DFT results

| compound | space group | case | functional | average distance from Ca to its 5 nearest neighbors [angstrom] | average distance from Ba to its 5 nearest neighbors [angstrom] |
|---|---|---|---|---|---|
| monoclinic Ba3 Ca3 S5 | C2/m | superlattice period 2 + 2 | r2SCAN meta-GGA | 2.912 | 3.145 |